Calculated properties

I adatom on Si-terminated CoSi$_2$(111) by rev-vdW-DF2 (remark: this method missed its lab check on binding energies) => harmonic free energy of adsorption at 10 Pa (200 °C) -1.54 eV, harmonic free energy of adsorption at 10 Pa (300 °C) -1.33 eV, harmonic free energy of adsorption at 10 Pa (400 °C) -1.13 eV
cyclic fragment cyclo[CH(CH$_2$CH$_3$)CH$_2$CH$_2$CH$_2$CH$_2$] on the Si-terminated IrSi(011) slab (cell axes b < a < c) by rev-vdW-DF2 (remark: this method missed its lab check on binding energies) => harmonic free energy of adsorption at 10 Pa (200 °C) 0.57 eV, harmonic free energy of adsorption at 10 Pa (300 °C) 0.83 eV, harmonic free energy of adsorption at 10 Pa (400 °C) 1.08 eV